Q: What does r2SCAN give for the (0001) surface of InNbO3 (R-3)?
A: The surface energy per unit area is 0.0 J m-2.